First-principles data

Within r²SCAN, hexagonal RbTaSe2 (P-6m2) (remark: without LO-TO splitting) is found to have a top optical phonon of 258 cm⁻¹.
Within GGA-PBEsol, SnPbGe3Si3 (Pm) (+2% biaxial strain in the (001) plane) is found to have a volume of 25.5 Å³ per atom.
trigonal Ga2Al2AsN3 (P3m1) was studied in PET-OMat-S (machine-learned potential), where its energy of formation equals -0.72 eV per atom.
orthorhombic SrCaZnAs2 (Cmc21) (+1.6% (100) biaxial strain, out-of-plane dimension fixed) was studied in GGA-PBEsol, where its energy relative to the unstrained cell equals 3.974 meV/atom and its mean in-plane stress, positive in tension equals 1.585 GPa.